Calculated properties

In-Ga-O in the amorphous phase (In:Ga at. ratio 2:1), In atom (bonded to 6 O; 3.39 Å from the defect) at an O vacancy (charge +2; the missing O was bonded to 3 In; nearest metals In at 2.3 Å, In at 2.6 Å, Ga at 2.9 Å, In at 3.3 Å and Ga at 3.4 Å)
functional: HSE06 on r²SCAN geometries
remark: such values missed their lab check, which had only other elements; a learned potential made the glass
¹¹⁵In C_Q: -359 MHz